Relaxed structures from a DFT study of Fe on Si's site at the Si core of the basal 90° Shockley partial in SiC (P63mc)

They can include metastable forms and reference structures, such as a clean host or a free molecule. Learned potentials proposed many of the starting structures, and made any amorphous part.

The defect in the dipole's cell (C448FeSi447, charge -1, net moment 5 μB), relaxed in r2SCAN:
896
Lattice="19.5527 -20.1928 -1.5565 17.7566 20.1928 1.5522 0 0 12.3107" pbc="T T T"
C 8.888 -5.504 -0.064
C 17.586 -17.962 -0.014
Si 19.374 -17.341 -0.01
C 19.458 -15.448 -0.011
Si 15.944 -14.789 -0.012
Si 21.245 -14.823 -0.013
C 15.972 -12.9 -0.012
C 21.283 -12.921 -0.015
Si 14.206 -12.273 -0.012
Si 19.512 -12.287 -0.013
Si 24.852 -12.307 -0.021
C 14.203 -10.399 -0.013
C 19.518 -10.396 -0.013
C 24.863 -10.399 -0.016
Si 12.427 -9.79 -0.015
Si 17.74 -9.765 -0.012
Si 23.08 -9.757 -0.014
Si 28.431 -9.754 -0.017
C 12.408 -7.915 -0.02
C 17.715 -7.873 -0.012
C 23.066 -7.853 -0.011
C 28.44 -7.829 -0.01
Si 8.881 -7.353 -0.036
Si 14.168 -7.282 -0.013
Si 19.484 -7.242 -0.011
Si 24.848 -7.202 -0.01
Si 30.231 -7.197 -0.019
C 14.125 -5.405 -0.01
C 19.427 -5.353 -0.01
C 24.807 -5.306 -0.007
C 30.26 -5.287 -0.024
Si 10.642 -4.886 -0.02
Si 5.408 -4.812 -0.022
Si 15.87 -4.748 -0.008
Si 21.193 -4.708 -0.011
Si 32.08 -4.68 -0.014
Si 26.592 -4.614 0.016
C 10.651 -3.055 -0.01
C 5.492 -2.926 -0.02
C 15.768 -2.856 -0.001
C 21.073 -2.814 -0.014
C 32.193 -2.777 -0.03
C 26.452 -2.74 -0.004
Si 13.986 -2.253 0.002
Si 3.792 -2.238 0.01
Si 19.261 -2.2 -0.007
Si 24.627 -2.141 -0.006
Si 30.394 -2.105 -0.02
C 13.783 -0.365 0.026
C 19.052 -0.313 -0.004
C 36.019 -0.302 -0.007
C 4.058 -0.345 0.07
Si 5.933 0.244 0.121
Si 11.99 0.23 0.069
Si 27.198 0.518 0.387
Si 9.406 0.206 1.2
C 8.072 -3.027 1.361
Si 25.092 0.512 1.407
C 8.968 2.097 1.412
C 20.236 -17.979 1.533
C 22.122 -15.465 1.528
C 16.811 -15.428 1.527
Si 18.587 -14.807 1.527
Si 23.921 -14.849 1.52
C 13.327 -12.878 1.528
C 18.624 -12.911 1.526
C 23.953 -12.939 1.52
Si 16.857 -12.279 1.526
Si 22.178 -12.295 1.524
C 11.548 -10.409 1.526
C 16.858 -10.396 1.526
C 22.187 -10.398 1.526
C 27.538 -10.408 1.521
Si 9.771 -9.808 1.523
Si 15.082 -9.775 1.526
Si 20.405 -9.763 1.527
Si 25.759 -9.75 1.523
C 9.762 -7.942 1.51
C 15.059 -7.892 1.525
C 20.383 -7.865 1.528
C 25.758 -7.833 1.527
Si 11.527 -7.325 1.525
Si 16.82 -7.256 1.528
Si 22.16 -7.228 1.528
Si 27.545 -7.171 1.532
C 6.256 -5.456 1.514
C 11.506 -5.463 1.528
C 16.766 -5.371 1.53
C 22.105 -5.336 1.53
C 27.547 -5.253 1.543
Si 8.028 -4.877 1.456
Si 13.238 -4.786 1.528
Si 18.521 -4.727 1.53
Si 23.882 -4.682 1.531
Si 29.389 -4.623 1.531
C 2.892 -2.871 1.54
C 13.164 -2.895 1.54
C 18.404 -2.833 1.533
C 23.756 -2.79 1.533
C 29.583 -2.767 1.528
Si 6.373 -2.357 1.525
Si 11.394 -2.31 1.525
Si 16.606 -2.217 1.54
Si 21.933 -2.182 1.531
Si 33.125 -2.171 1.526
C 1.349 -0.316 1.55
C 21.689 -0.296 1.529
C 33.373 -0.276 1.501
Si 19.894 0.325 1.539
Si 35.167 0.337 1.524
Si 29.957 0.425 1.528
C 3.356 2.195 1.55
C 14.381 2.179 1.549
C 19.725 2.219 1.541
Si 5.183 2.798 1.543
Si 10.753 2.759 1.514
Si 16.154 2.822 1.544
Si 21.472 2.86 1.539
Si 31.871 2.907 1.543
C 5.25 4.698 1.534
C 10.688 4.662 1.529
C 16.068 4.713 1.541
C 21.397 4.747 1.544
C 31.93 4.792 1.543
Si 7.057 5.311 1.507
Si 12.47 5.318 1.538
Si 17.839 5.355 1.541
Si 28.427 5.457 1.548
C 7.077 7.231 1.525
C 12.444 7.228 1.539
C 17.798 7.25 1.542
C 23.118 7.281 1.547
C 28.426 7.324 1.542
Si 10.654 7.859 1.536
Si 16.013 7.871 1.542
Si 21.342 7.885 1.544
Si 26.65 7.914 1.548
C 10.657 9.775 1.54
C 16.007 9.765 1.542
C 21.329 9.764 1.541
C 26.643 9.777 1.538
Si 14.228 10.405 1.542
Si 19.558 10.395 1.542
Si 24.866 10.382 1.539
C 14.252 12.311 1.545
C 19.572 12.287 1.543
C 24.865 12.25 1.534
Si 16.039 12.932 1.545
Si 21.347 12.898 1.541
C 16.098 14.825 1.548
C 21.39 14.78 1.542
Si 17.892 15.45 1.548
Fe 27.634 -2.088 1.595
C 11.154 -0.42 1.591
C 16.389 -0.331 1.557
Si 3.154 0.303 1.567
Si 14.569 0.286 1.581
C 30.108 2.316 1.558
C 24.917 2.374 1.552
Si 26.669 2.983 1.604
C 26.666 4.845 1.574
Si 23.149 5.399 1.551
C 18.011 17.347 1.554
Si 16.261 17.995 1.55
C 28.228 -0.149 1.746
C 6.746 -0.522 1.757
C 8.278 -0.526 2.47
Si 8.808 -2.356 2.904
Si 8.881 -7.34 3.044
C 8.877 -5.479 3.019
Si 10.616 -4.831 3.048
C 24.401 -0.246 3.004
C 30.841 -0.237 3.02
Si 22.556 0.352 3.049
Si 7.942 2.721 2.97
C 7.955 4.643 3.024
C 17.581 -17.962 3.066
Si 19.37 -17.34 3.069
C 19.455 -15.447 3.067
Si 15.951 -14.78 3.066
Si 21.242 -14.822 3.065
C 15.977 -12.895 3.066
C 21.282 -12.921 3.064
Si 14.208 -12.276 3.068
Si 19.51 -12.287 3.065
Si 24.854 -12.309 3.056
C 14.205 -10.402 3.066
C 19.517 -10.397 3.066
C 24.865 -10.399 3.062
Si 12.43 -9.794 3.064
Si 17.739 -9.766 3.066
Si 23.081 -9.757 3.064
Si 28.431 -9.753 3.061
C 12.415 -7.925 3.059
C 17.714 -7.874 3.067
C 23.068 -7.851 3.066
C 28.439 -7.828 3.07
Si 14.17 -7.283 3.062
Si 19.484 -7.242 3.067
Si 24.851 -7.201 3.065
Si 30.231 -7.197 3.073
C 14.128 -5.406 3.063
C 19.425 -5.354 3.07
C 24.813 -5.304 3.067
C 30.262 -5.288 3.084
Si 5.409 -4.818 3.064
Si 15.87 -4.746 3.069
Si 21.191 -4.71 3.069
Si 32.085 -4.687 3.073
Si 26.6 -4.61 3.082
C 5.498 -2.94 3.072
C 10.573 -2.936 3.055
C 15.765 -2.852 3.076
C 21.067 -2.818 3.07
C 32.209 -2.795 3.088
Si 3.787 -2.247 3.079
Si 13.977 -2.247 3.084
Si 19.258 -2.201 3.073
Si 24.664 -2.14 3.057
Si 30.428 -2.106 3.058
C 13.697 -0.365 3.139
C 3.975 -0.349 3.109
C 19.042 -0.316 3.071
C 36.008 -0.3 3.075
Si 5.767 0.242 3.145
Si 0.507 0.322 3.093
Si 17.246 0.311 3.084
Si 32.576 0.365 3.054
C 6.07 2.132 3.066
C 11.662 2.121 3.085
C 17.069 2.205 3.081
C 22.355 2.243 3.081
C 32.721 2.262 3.077
Si 2.49 2.832 3.092
Si 13.453 2.784 3.088
Si 18.826 2.842 3.078
Si 24.075 2.922 3.099
Si 34.491 2.874 3.077
Si 29.284 3.004 3.094
C 13.377 4.683 3.079
C 18.741 4.73 3.08
C 24.032 4.797 3.1
C 29.303 4.858 3.084
Si 9.759 5.282 3.063
Si 15.158 5.336 3.081
Si 20.502 5.371 3.081
Si 25.784 5.442 3.107
Si 31.073 5.44 3.081
C 9.758 7.21 3.073
C 15.122 7.24 3.081
C 20.463 7.261 3.082
C 25.769 7.311 3.091
Si 7.978 7.867 3.068
Si 13.333 7.864 3.08
Si 18.684 7.878 3.081
Si 23.994 7.901 3.085
Si 29.31 7.919 3.082
C 13.332 9.769 3.081
C 18.672 9.765 3.081
C 23.983 9.769 3.079
Si 11.552 10.425 3.079
Si 16.898 10.4 3.081
Si 22.211 10.389 3.08
C 11.568 12.346 3.083
C 16.919 12.298 3.083
C 22.216 12.27 3.079
Si 18.699 12.918 3.083
Si 23.989 12.868 3.073
Si 13.364 12.957 3.082
C 18.755 14.808 3.085
C 13.412 14.856 3.084
Si 20.539 15.428 3.083
Si 15.221 15.47 3.086
C 15.339 17.368 3.087
Si 18.914 17.98 3.094
C 26.468 -2.736 3.165
Si 11.82 0.221 3.186
C 27.534 2.39 3.158
Si 27.894 0.569 3.437
Si 8.339 0.215 4.292
C 8.058 -3.006 4.495
Si 29.981 0.541 4.474
C 8.796 2.083 4.501
C 20.235 -17.977 4.607
Si 22.04 -17.358 4.61
C 22.121 -15.464 4.603
C 16.807 -15.433 4.606
Si 18.585 -14.809 4.606
Si 23.92 -14.848 4.595
C 13.322 -12.887 4.606
C 18.622 -12.913 4.605
C 23.953 -12.938 4.596
Si 16.856 -12.28 4.606
Si 22.177 -12.294 4.601
C 11.548 -10.409 4.603
C 16.857 -10.397 4.606
C 22.188 -10.396 4.604
C 27.538 -10.408 4.597
Si 9.772 -9.809 4.598
Si 15.082 -9.774 4.604
Si 20.406 -9.761 4.604
Si 25.759 -9.75 4.601
C 9.763 -7.945 4.583
C 15.058 -7.89 4.603
C 20.386 -7.862 4.606
C 25.757 -7.831 4.605
Si 11.526 -7.322 4.588
Si 16.819 -7.256 4.605
Si 22.164 -7.224 4.605
Si 27.543 -7.173 4.611
C 6.257 -5.462 4.596
C 11.504 -5.457 4.581
C 16.765 -5.371 4.608
C 22.113 -5.329 4.608
C 27.532 -5.249 4.624
Si 8.02 -4.868 4.555
Si 13.245 -4.797 4.602
Si 18.52 -4.727 4.609
Si 23.892 -4.668 4.604
Si 29.335 -4.599 4.603
C 2.895 -2.865 4.62
C 13.178 -2.917 4.611
C 18.403 -2.834 4.612
C 23.77 -2.769 4.609
C 29.338 -2.63 4.597
Si 11.413 -2.363 4.625
Si 6.377 -2.298 4.607
Si 16.607 -2.217 4.615
Si 21.935 -2.177 4.607
Si 33.139 -2.172 4.611
C 1.365 -0.316 4.641
C 16.402 -0.33 4.622
C 21.686 -0.295 4.58
C 33.374 -0.278 4.61
Si 14.594 0.288 4.639
Si 19.89 0.326 4.601
Si 35.166 0.338 4.618
Si 25.123 0.382 4.595
C 3.371 2.189 4.634
C 14.397 2.181 4.622
C 19.719 2.219 4.616
C 24.96 2.284 4.632
C 30.148 2.396 4.624
Si 10.683 2.687 4.597
Si 5.203 2.784 4.627
Si 16.162 2.825 4.62
Si 21.464 2.861 4.616
Si 31.897 2.939 4.618
C 10.655 4.621 4.609
C 5.257 4.688 4.614
C 16.072 4.715 4.618
C 21.394 4.749 4.62
C 31.944 4.813 4.619
Si 7.064 5.297 4.586
Si 12.453 5.298 4.615
Si 17.841 5.356 4.619
Si 23.142 5.412 4.626
Si 28.426 5.448 4.631
C 7.08 7.223 4.603
C 12.435 7.217 4.616
C 17.799 7.251 4.62
C 23.115 7.289 4.624
C 28.426 7.318 4.623
Si 10.652 7.859 4.613
Si 16.014 7.872 4.619
Si 21.34 7.888 4.621
Si 26.651 7.913 4.626
C 10.657 9.775 4.617
C 16.007 9.766 4.619
C 21.327 9.766 4.619
C 26.642 9.775 4.615
Si 14.229 10.408 4.619
Si 19.557 10.396 4.62
Si 24.868 10.384 4.616
C 14.251 12.314 4.621
C 19.571 12.286 4.621
C 24.866 12.255 4.611
Si 16.039 12.933 4.622
Si 21.346 12.897 4.619
C 16.097 14.826 4.624
C 21.389 14.779 4.62
Si 17.892 15.452 4.625
C 18.01 17.35 4.632
Si 16.258 17.996 4.63
Si 27.354 -2.07 4.656
C 6.595 -0.402 4.686
Si 3.182 0.299 4.666
Si 26.672 2.974 4.677
C 26.662 4.838 4.652
C 11.023 -0.533 4.835
C 26.898 -0.227 4.792
C 9.482 -0.553 5.512
Si 8.973 -2.385 5.969
C 17.584 -17.964 6.141
Si 19.373 -17.342 6.146
C 19.457 -15.448 6.144
Si 15.939 -14.795 6.144
Si 21.244 -14.823 6.143
C 15.97 -12.904 6.143
C 21.283 -12.921 6.141
Si 14.205 -12.275 6.143
Si 19.511 -12.288 6.143
Si 24.852 -12.307 6.134
C 14.203 -10.4 6.142
C 19.518 -10.396 6.143
C 24.864 -10.398 6.14
Si 12.427 -9.79 6.141
Si 17.74 -9.765 6.143
Si 23.082 -9.754 6.142
Si 28.432 -9.757 6.138
C 12.408 -7.915 6.136
C 17.715 -7.873 6.144
C 23.072 -7.845 6.144
C 28.441 -7.832 6.145
Si 8.881 -7.353 6.119
Si 14.167 -7.282 6.142
Si 19.485 -7.241 6.145
Si 24.856 -7.194 6.144
Si 30.233 -7.201 6.136
C 8.888 -5.504 6.091
C 14.125 -5.405 6.145
C 19.427 -5.352 6.147
C 24.824 -5.284 6.149
C 30.26 -5.287 6.132
Si 10.642 -4.886 6.135
Si 5.409 -4.812 6.133
Si 15.869 -4.748 6.147
Si 21.193 -4.707 6.145
Si 32.08 -4.686 6.142
C 10.651 -3.055 6.145
C 5.492 -2.926 6.135
C 21.068 -2.813 6.147
C 32.168 -2.781 6.138
Si 30.372 -2.108 6.12
C 24.233 -0.262 6.102
C 30.651 -0.215 6.082
Si 22.49 0.347 6.127
Si 32.501 0.371 6.125
C 11.689 2.123 6.14
Si 7.953 2.725 6.089
C 7.959 4.646 6.124
Si 9.759 5.286 6.143
Si 7.978 7.867 6.144
Si 26.618 -4.611 6.181
C 15.768 -2.856 6.154
Si 13.985 -2.253 6.157
Si 3.792 -2.238 6.165
Si 19.257 -2.199 6.15
Si 24.635 -2.12 6.164
C 13.782 -0.365 6.181
C 4.058 -0.345 6.225
C 19.05 -0.313 6.152
C 36.019 -0.302 6.151
Si 11.99 0.23 6.225
Si 0.503 0.323 6.167
Si 17.24 0.311 6.165
C 6.101 2.141 6.182
C 17.067 2.204 6.161
C 22.346 2.245 6.151
C 32.704 2.259 6.156
C 27.517 2.355 6.229
Si 13.465 2.796 6.152
Si 18.826 2.839 6.158
Si 24.068 2.93 6.154
Si 29.27 2.946 6.176
Si 34.484 2.868 6.158
C 13.382 4.689 6.154
C 18.741 4.728 6.159
C 24.028 4.801 6.159
C 29.294 4.822 6.169
Si 15.161 5.34 6.155
Si 20.502 5.37 6.16
Si 25.783 5.442 6.182
Si 31.064 5.425 6.159
C 9.759 7.212 6.15
C 15.124 7.241 6.157
C 20.463 7.261 6.16
C 25.769 7.311 6.168
Si 13.334 7.862 6.154
Si 18.684 7.877 6.159
Si 23.994 7.901 6.163
Si 29.31 7.92 6.159
C 13.334 9.766 6.156
C 18.672 9.765 6.159
C 23.983 9.769 6.156
Si 11.554 10.419 6.157
Si 16.898 10.4 6.159
Si 22.211 10.389 6.158
C 11.574 12.333 6.161
C 16.919 12.298 6.16
C 22.216 12.269 6.157
Si 18.699 12.919 6.16
Si 23.99 12.865 6.152
Si 13.367 12.953 6.162
C 13.42 14.85 6.166
C 18.755 14.809 6.163
Si 20.54 15.43 6.162
Si 15.225 15.468 6.165
C 15.347 17.365 6.172
Si 18.916 17.98 6.174
C 26.562 -2.677 6.253
Si 5.933 0.244 6.277
Si 27.173 0.534 6.521
Si 9.406 0.206 7.356
C 8.072 -3.027 7.517
Si 8.028 -4.877 7.611
Si 25.081 0.529 7.559
C 8.968 2.097 7.567
C 20.236 -17.979 7.687
C 22.122 -15.466 7.683
C 16.808 -15.431 7.682
Si 18.585 -14.808 7.682
Si 23.921 -14.849 7.676
C 13.325 -12.881 7.683
C 18.623 -12.912 7.681
C 23.953 -12.939 7.675
Si 16.856 -12.281 7.681
Si 22.178 -12.294 7.679
C 11.548 -10.409 7.681
C 16.857 -10.397 7.681
C 22.189 -10.395 7.681
C 27.538 -10.408 7.676
Si 9.771 -9.808 7.678
Si 15.082 -9.776 7.681
Si 20.406 -9.761 7.682
Si 25.759 -9.751 7.678
C 9.762 -7.942 7.666
C 15.058 -7.892 7.68
C 20.386 -7.862 7.683
C 25.759 -7.831 7.683
Si 11.527 -7.325 7.68
Si 16.82 -7.256 7.683
Si 22.164 -7.224 7.683
Si 27.548 -7.183 7.687
C 6.256 -5.456 7.67
C 11.506 -5.463 7.683
C 16.765 -5.371 7.686
C 22.111 -5.331 7.685
C 27.554 -5.267 7.699
Si 13.238 -4.786 7.683
Si 18.52 -4.726 7.685
Si 23.888 -4.675 7.686
Si 29.383 -4.653 7.686
C 2.893 -2.871 7.696
C 13.164 -2.895 7.695
C 18.4 -2.833 7.688
C 23.765 -2.782 7.689
C 29.455 -2.757 7.687
Si 6.373 -2.357 7.68
Si 11.394 -2.31 7.68
Si 16.604 -2.216 7.695
Si 21.931 -2.178 7.686
Si 33.117 -2.173 7.681
C 11.154 -0.419 7.746
C 1.351 -0.316 7.705
C 16.388 -0.33 7.713
C 21.69 -0.294 7.685
C 33.367 -0.279 7.657
Si 3.155 0.303 7.722
Si 14.569 0.286 7.737
Si 19.893 0.326 7.694
Si 35.165 0.336 7.679
Si 29.929 0.393 7.68
C 3.357 2.195 7.705
C 14.381 2.179 7.704
C 19.724 2.22 7.696
C 30.086 2.29 7.714
C 24.913 2.384 7.707
Si 5.184 2.798 7.698
Si 10.753 2.759 7.669
Si 16.154 2.822 7.7
Si 21.471 2.862 7.695
Si 31.86 2.894 7.699
C 5.25 4.698 7.689
C 10.688 4.662 7.684
C 16.068 4.713 7.696
C 21.396 4.748 7.7
C 26.665 4.846 7.73
C 31.922 4.782 7.698
Si 7.057 5.311 7.662
Si 12.47 5.318 7.693
Si 17.839 5.355 7.697
Si 23.148 5.401 7.706
Si 28.426 5.457 7.704
C 7.077 7.231 7.68
C 12.444 7.228 7.694
C 17.798 7.25 7.697
C 23.118 7.281 7.702
C 28.425 7.323 7.698
Si 10.654 7.858 7.691
Si 16.013 7.871 7.697
Si 21.342 7.885 7.699
Si 26.65 7.915 7.703
C 10.658 9.774 7.695
C 16.007 9.765 7.698
C 21.328 9.764 7.697
C 26.643 9.777 7.693
Si 14.229 10.405 7.697
Si 19.558 10.395 7.697
Si 24.866 10.382 7.695
C 14.252 12.31 7.7
C 19.572 12.286 7.698
C 24.865 12.25 7.689
Si 16.04 12.931 7.7
Si 21.347 12.898 7.696
C 16.098 14.824 7.703
C 21.39 14.78 7.697
Si 17.893 15.45 7.704
C 18.012 17.346 7.711
Si 16.262 17.995 7.708
Si 27.656 -2.092 7.759
Si 26.666 2.987 7.759
C 6.746 -0.522 7.912
C 28.159 -0.237 7.891
C 8.278 -0.526 8.626
Si 8.808 -2.357 9.06
Si 7.942 2.721 9.126
C 17.581 -17.962 9.22
Si 19.37 -17.34 9.223
C 19.455 -15.447 9.221
Si 15.951 -14.781 9.222
Si 21.242 -14.822 9.22
C 15.977 -12.895 9.222
C 21.282 -12.92 9.218
Si 14.208 -12.276 9.223
Si 19.51 -12.287 9.22
Si 24.854 -12.309 9.212
C 14.205 -10.403 9.221
C 19.517 -10.396 9.22
C 24.865 -10.399 9.217
Si 12.43 -9.794 9.219
Si 17.739 -9.766 9.221
Si 23.082 -9.755 9.219
Si 28.432 -9.756 9.217
C 12.415 -7.925 9.214
C 17.714 -7.874 9.221
C 23.072 -7.846 9.222
C 28.441 -7.832 9.226
Si 8.881 -7.34 9.2
Si 14.17 -7.283 9.217
Si 19.484 -7.242 9.222
Si 24.856 -7.197 9.222
Si 30.233 -7.201 9.229
C 8.877 -5.479 9.174
C 14.128 -5.406 9.218
C 19.426 -5.354 9.224
C 24.826 -5.289 9.222
C 30.262 -5.287 9.238
Si 5.409 -4.818 9.219
Si 10.616 -4.831 9.203
Si 15.869 -4.746 9.225
Si 21.191 -4.709 9.223
Si 32.087 -4.694 9.229
Si 26.62 -4.616 9.229
C 5.498 -2.94 9.227
C 10.574 -2.936 9.21
C 15.764 -2.853 9.232
C 21.063 -2.818 9.22
C 32.187 -2.8 9.232
C 26.569 -2.685 9.22
Si 3.787 -2.248 9.235
Si 13.976 -2.247 9.239
Si 19.255 -2.201 9.226
Si 24.675 -2.124 9.199
Si 30.408 -2.113 9.23
C 19.042 -0.315 9.227
C 36.009 -0.301 9.229
C 24.408 -0.239 9.157
C 30.824 -0.248 9.171
Si 0.508 0.322 9.247
Si 17.245 0.311 9.24
Si 22.556 0.356 9.205
Si 32.567 0.361 9.208
C 6.07 2.132 9.221
C 11.662 2.121 9.24
C 17.069 2.205 9.236
C 22.355 2.245 9.236
C 32.714 2.257 9.232
Si 2.49 2.831 9.247
Si 13.453 2.784 9.243
Si 18.826 2.842 9.233
Si 34.487 2.871 9.231
Si 29.279 2.997 9.25
C 7.955 4.643 9.18
C 13.377 4.682 9.234
C 18.741 4.73 9.235
C 29.301 4.852 9.238
Si 9.759 5.282 9.219
Si 15.158 5.336 9.236
Si 20.502 5.371 9.237
Si 31.07 5.436 9.237
C 9.758 7.21 9.229
C 15.122 7.239 9.236
C 20.463 7.261 9.237
C 25.769 7.311 9.246
Si 7.977 7.866 9.223
Si 13.333 7.863 9.235
Si 18.684 7.877 9.236
Si 23.994 7.901 9.241
Si 29.309 7.918 9.237
C 13.332 9.768 9.237
C 18.672 9.765 9.236
C 23.983 9.769 9.234
Si 11.552 10.423 9.235
Si 16.898 10.4 9.237
Si 22.211 10.389 9.235
C 11.569 12.344 9.238
C 16.92 12.297 9.238
C 22.216 12.27 9.234
Si 18.699 12.918 9.238
Si 23.989 12.868 9.228
Si 13.366 12.954 9.238
C 18.756 14.807 9.241
C 13.413 14.853 9.239
Si 20.54 15.427 9.239
Si 15.222 15.469 9.241
C 15.333 17.367 9.243
Si 18.916 17.979 9.249
C 13.697 -0.365 9.294
C 3.976 -0.349 9.264
Si 5.767 0.241 9.3
Si 11.82 0.221 9.341
C 27.53 2.376 9.305
Si 24.074 2.925 9.257
C 24.031 4.799 9.256
Si 25.784 5.442 9.263
Si 27.88 0.559 9.603
Si 8.34 0.215 10.447
Si 29.977 0.54 10.634
C 9.763 -7.945 10.738
Si 11.526 -7.322 10.744
C 11.504 -5.457 10.736
Si 8.02 -4.868 10.71
C 8.058 -3.006 10.65
C 23.772 -2.771 10.739
C 21.689 -0.295 10.734
C 8.796 2.083 10.657
Si 7.064 5.297 10.742
C 20.235 -17.977 10.761
Si 22.039 -17.358 10.765
C 22.121 -15.463 10.757
C 16.809 -15.431 10.761
Si 18.586 -14.808 10.761
Si 23.92 -14.848 10.751
C 13.323 -12.886 10.761
C 18.623 -12.912 10.76
C 23.953 -12.938 10.751
Si 16.857 -12.279 10.761
Si 22.177 -12.295 10.756
C 11.548 -10.409 10.758
C 16.858 -10.396 10.76
C 22.188 -10.396 10.757
C 27.538 -10.409 10.753
Si 9.772 -9.809 10.753
Si 15.082 -9.773 10.759
Si 20.406 -9.761 10.759
Si 25.759 -9.751 10.756
C 15.058 -7.89 10.758
C 20.386 -7.862 10.76
C 25.757 -7.832 10.761
Si 16.819 -7.256 10.76
Si 22.164 -7.225 10.761
Si 27.542 -7.174 10.765
C 6.257 -5.462 10.751
C 16.765 -5.371 10.763
C 22.112 -5.33 10.76
C 27.531 -5.251 10.775
Si 13.245 -4.797 10.757
Si 18.52 -4.727 10.763
Si 23.891 -4.671 10.76
Si 29.334 -4.6 10.767
C 2.895 -2.865 10.775
C 13.178 -2.917 10.767
C 18.403 -2.834 10.766
C 29.338 -2.631 10.766
Si 11.413 -2.363 10.78
Si 6.377 -2.298 10.763
Si 16.607 -2.217 10.771
Si 21.936 -2.178 10.751
Si 33.14 -2.173 10.76
Si 27.351 -2.076 10.839
C 6.595 -0.402 10.842
C 1.365 -0.316 10.795
C 16.402 -0.331 10.778
C 33.372 -0.278 10.759
Si 3.182 0.298 10.821
Si 14.594 0.288 10.794
Si 19.892 0.326 10.756
Si 35.165 0.338 10.771
Si 25.125 0.381 10.759
C 3.371 2.189 10.789
C 14.397 2.181 10.777
C 19.72 2.219 10.771
C 24.96 2.283 10.788
C 30.145 2.394 10.777
Si 10.683 2.687 10.753
Si 5.203 2.784 10.782
Si 16.162 2.825 10.775
Si 21.465 2.861 10.773
Si 31.895 2.937 10.774
Si 26.673 2.969 10.834
C 10.655 4.621 10.764
C 5.257 4.688 10.769
C 16.072 4.714 10.774
C 21.394 4.749 10.776
C 26.663 4.834 10.804
C 31.943 4.812 10.774
Si 12.453 5.298 10.77
Si 17.841 5.356 10.774
Si 23.143 5.412 10.783
Si 28.426 5.447 10.787
C 7.08 7.223 10.758
C 12.436 7.217 10.772
C 17.8 7.251 10.775
C 23.115 7.288 10.779
C 28.426 7.317 10.778
Si 10.652 7.858 10.768
Si 16.014 7.871 10.774
Si 21.34 7.888 10.777
Si 26.651 7.912 10.782
C 10.657 9.774 10.772
C 16.007 9.766 10.775
C 21.327 9.766 10.774
C 26.642 9.774 10.771
Si 14.229 10.407 10.775
Si 19.557 10.396 10.775
Si 24.868 10.383 10.772
C 14.252 12.312 10.776
C 19.571 12.286 10.776
C 24.866 12.255 10.766
Si 16.04 12.932 10.777
Si 21.346 12.897 10.774
C 16.098 14.825 10.779
C 21.389 14.778 10.776
Si 17.893 15.451 10.78
C 18.011 17.35 10.785
Si 16.259 17.995 10.782
C 11.023 -0.533 10.99
C 26.896 -0.233 10.955
C 9.482 -0.553 11.667
Si 8.973 -2.385 12.125
C 30.664 -0.206 12.236
Si 7.953 2.725 12.244
C 24.235 -0.271 12.258
Si 0.503 0.323 12.321
Si 17.24 0.31 12.32
Si 22.494 0.343 12.284
Si 32.506 0.373 12.279
C 6.101 2.141 12.338
C 11.689 2.122 12.296
C 17.067 2.204 12.317
C 22.347 2.242 12.307
C 32.708 2.262 12.31
Si 13.465 2.796 12.307
Si 18.826 2.839 12.313
Si 24.071 2.925 12.313
Si 29.272 2.949 12.333
Si 34.486 2.87 12.312
C 7.959 4.646 12.279
C 13.382 4.689 12.31
C 18.741 4.728 12.314
C 24.029 4.798 12.315
C 29.295 4.825 12.323
Si 9.759 5.286 12.298
Si 15.161 5.339 12.311
Si 20.502 5.37 12.316
Si 25.784 5.439 12.337
Si 31.065 5.427 12.315
C 9.759 7.212 12.306
C 15.124 7.241 12.312
C 20.463 7.26 12.315
C 25.769 7.309 12.322
Si 7.978 7.867 12.3
Si 13.334 7.862 12.31
Si 18.684 7.877 12.314
Si 23.994 7.9 12.318
Si 29.31 7.92 12.315
C 13.334 9.766 12.312
C 18.672 9.765 12.314
C 23.983 9.769 12.312
Si 11.554 10.419 12.312
Si 16.898 10.4 12.314
Si 22.211 10.389 12.313
C 11.574 12.333 12.316
C 16.919 12.298 12.316
C 22.217 12.269 12.312
Si 18.699 12.919 12.316
Si 23.99 12.865 12.307
Si 13.367 12.952 12.318
C 13.42 14.849 12.32
C 18.755 14.809 12.318
Si 20.54 15.43 12.317
Si 15.226 15.468 12.319
C 15.348 17.365 12.319
Si 18.917 17.98 12.328
C 27.518 2.355 12.38
